Computed values

electron-impact ion-pair formation from gas-phase HfF(OH)2 giving Hf(OH)2⁺ and F⁻ / r2SCAN-D4//ωB97X-D3(BJ) (remark: not checked against measurements) / thermodynamic threshold energy at 0 K 10.00 eV
aluminum- and gallium-doped Pca2_1 ZrO2 with the two dopants on 3.12% and 3.12% of the cation sites respectively and 1.56% of the O sites vacant for charge compensation, σ = 0, Zr30AlGaO63 SQS (one configuration), monodomain, direction 1 = longest axis, direction 3 = +P defined from the fluorite structure / DFT-LDA (remark: not checked against measurements; functionals disagree widely) / piezo coefficient d33 -4.2 pm/V / piezoelectric strain coefficient d33,f of a laterally clamped film, along c -5.89 pm/V
AlB2-type B2Sc [P6/mmm, hexagonal] / RPBE (remark: not checked against measurements) / e-ph coupling constant 0.305 / transport electron-phonon coupling constant λtr along a 0.351 / transport electron-phonon coupling strength λtr for current along c 0.355 / ω_log 52.5 meV
amorphous Si3N4 with 4.3 NH2 and 4.3 NH per nm², reaction [C2H4S2]H* + MoCl5 → [C2H4S2]MoCl4* + HCl at a full inhibitor layer of 1,2-ethanedithiol (bound by ethanedithiol + NH2* → C2H5S2* + NH3; 3.4 per nm²), 1.16 nm² cell, gas at 10 Pa / transition-state theory on r2SCAN+rVV10 (remark: not checked against measurements; its edge-sharing tetrahedra may be unusually reactive; one patch of a glass that a learned potential made; the reference layer relaxed to a lower form; the slab has a lower form; with estimated vibrations) / activation energy of the reaction from the adsorbed state, from the local Arrhenius slope at 400 °C 0.73 eV / log10(ν / s⁻¹) of the reaction out of the adsorbed state at 400 °C 13.2 / log10 of the first-order rate constant for reaction of the adsorbed species, in s⁻¹, at 400 °C 7.7 / log10 of the reverse rate constant in s⁻¹ at 400 °C 8.6 / base-10 logarithm of the reactive sticking coefficient, 400 °C -2.4
Heusler Ag2InSc, crystal structure from r2SCAN / r2SCAN + SOC + Boltzmann transport with a constant mean free path (remark: not checked against measurements) / orbital contribution to the transverse MR ratio (3-axis avg., B·λ = 100 T·nm) 1.2 % / orbital contribution to the transverse MR ratio (3-axis avg., B·λ = 1000 T·nm) 48 % / longitudinal orbital magnetoresistance Δρ/ρ at Bℓ = 100 T nm, averaged over three axes 0.66 % / longitudinal orbital magnetoresistance Δρ/ρ at Bℓ = 1000 T nm, averaged over three axes 13 %
adsorbed CH4 on Mo(111) / detailed balance with unit sticking on r2SCAN+rVV10//rev-vdW-DF2 (remark: the same calculation in rev-vdW-DF2 missed its lab check on binding energies) / log10 of the desorption rate constant in s⁻¹ at 200 °C 10.4 / log10 of the desorption rate constant in s⁻¹ at 300 °C 10.7 / log10 of the desorption rate constant in s⁻¹ at 400 °C 10.9
GaN, magnesium-on-gallium substitution (Mg_Ga), charge 0, spin 1/2, about C1 symmetry, nucleus: Ga with 4 N at 1.91 to 1.96 Å, 1.91 Å from the atom with the most spin, mean of 2 alike, the lower in isotropic coupling's size of 2 such / r2SCAN on HSE06 geometries (remark: may not be the lowest state of this charge; the cell is far too small for this state) / ⁶⁹Ga quadrupole coupling constant -11.3 MHz / site spin magnetisation (Voronoi-cell integration) -0.001 electrons
hydrogenated amorphous silicon nitride (SiN:H) with 20% H (modelled as Si44N62H26), one CO2 molecule, at one cell's lowest site, centred 1.85 Å from the nearest atom of the undisturbed glass, closest contact O to H 2.11 Å, at rest / r2SCAN+rVV10 (remark: the glass is a bond-switching model; for the intact gas, which may also react with the glass) / Bader charge q_mol of the molecule -0.10 e / largest bond distance within the molecule 1.169 Å / maximum atomic displacement of the glass 0.89 Å / strain energy stored in the glass 0.29 eV
Si28B24N54C8H10 model of amorphous SiBCN with 8 at.% hydrogen, reaction Si-N + H2O → Si-OH + H-N of one molecule with one Si-N bond, at one 1.81 Å bond picked for a low product, with the attacked Si bonded to 4 N, and the leaving N to 2 B and 1 Si at angles of 98° and 110° to the bond / rev-vdW-DF2 on r2SCAN+rVV10 geometries (remark: the same calculation in r2SCAN+rVV10 missed its lab check on reaction energies; the glass is a bond-switching model; this glass's gap and easiest reactions may be those of defects; the molecule splits at another bond first) / overall reaction energy from the free gas molecule and guest-free glass to the product (negative if downhill) -3.08 eV
monoclinic (P21/c) Hf0.5Zr0.5O2 with La on 6.25% of the cation sites, Sc on 6.25% of the cation sites and compensating vacancies on 3.12% of the O sites, stress-free, one quasi-random Hf14Zr14La2Sc2O62 cell / r2SCAN+rVV10 / effective coordination of Sc atoms 5.7 / mean bond length around Sc 2.113 Å / effective coordination of O atoms 3.3 / mean bond length around O 2.136 Å
gaseous GeCl2(OEt)⁻, singlet, anion of: dichloro(ethoxo)germanium / ωB97X-D3(BJ) / charge on the Ge atom from Hirshfeld population analysis (HPA) 0.11 e / Hirshfeld charge on each Cl atom -0.37 e / Hirshfeld group charge q(OEt) -0.37 e
O at the Ir(111)/3C-SiC(111) coincidence interface with Si-terminated SiC, solute coverage 1 atom per 0.77 nm², 4:3 coincidence cell, 30° rotation, SiC strained 1.9% and 1.9% / r2SCAN meta-GGA (remark: this method missed its lab check; an idealized interface, with no sites tried inside the SiC; the conductor would break within itself first; includes a transfer of charge that parted faces wouldn't have) / Δ(2γ_int) per solute atom in the Rice-Wang model, solute on the SiC fracture surface (negative = embrittling) -3.06 eV / ΔW_sep (solute on the SiC fracture surface) -0.64 J/m2
Si, cadmium interstitial defect (Cd_i), total spin moment of 1 μB in the +1 charge state and 0 μB in the 0 charge state, with a metastable structure in the +1 charge state / HISS (remark: one charge is never the lowest (negative U); one vibration describes it poorly; such values missed their lab check) / Huang–Rhys factor in charge state +1, starting from the geometry of charge state 0 27 / effective phonon energy at charge +1, +1/0 configuration coordinate 10 meV / Huang–Rhys factor in charge state 0, starting from the geometry of charge state +1 55 / effective phonon energy at charge 0, +1/0 configuration coordinate 12 meV / free-to-bound emission linewidth at 0 K (electron capture in charge state +1) 0.08 eV
free-standing TiS3 monolayer with Re at the Ti site / r2SCAN+rVV10 (remark: depends on the cell's size; a lower bound, as the guest's own compounds aren't counted; not checked against measurements) / uncharged-defect formation energy (Ti-rich, μ_Re from bulk hcp Re) 3.99 eV / uncharged-defect formation energy (S-rich, μ_Re from bulk hcp Re) -0.48 eV
a-InGaZnO4 obtained at a quenching rate of 270 K ps⁻¹, Zn atom (bonded to 4 O; 3.47 Å from the defect) at an O vacancy holding one H (charge -1; as H on metal; the missing O was bonded to 2 In and 1 Zn; nearest metals In at 1.9 Å, In at 2.0 Å, In at 2.6 Å, Ga at 3.2 Å and Ga at 3.3 Å) / r2SCAN meta-GGA (remark: not checked against measurements; a learned potential made the glass; metals trap two of the electrons, and in HSE06 such forms are almost never as stable as charge +1; includes a lasting rearrangement of the glass; without the cell's charged background, about 0.2 eV higher per unit of positive charge; with the core hole its sign may differ) / initial-state zinc 1s core-electron binding energy minus its mean value in the film without defects -0.09 eV / initial-state ΔBE(Zn 1s) vs. the same atom without the defect 0.10 eV
amorphous mixed oxide of indium, gallium and zinc in the atomic proportions 1:2:1, In atom (bonded to 5 O; 3.78 Å from the defect) at an O vacancy holding one H (charge -1; as H on metal; the missing O was bonded to 1 In and 2 Ga; nearest metals In at 1.6 Å, Ga at 1.7 Å, Ga at 2.0 Å, Zn at 3.4 Å and In at 3.8 Å) / r2SCAN meta-GGA (remark: not checked against measurements; a learned potential made the glass; metals trap two of the electrons, and in HSE06 such forms are almost never as stable as charge +1; without the cell's charged background, about 0.2 eV higher per unit of positive charge; with the core hole its sign may differ) / initial-state indium 1s core-electron binding energy minus its mean value in the film without defects -0.08 eV / initial-state ΔBE(In 1s) vs. the same atom without the defect -0.20 eV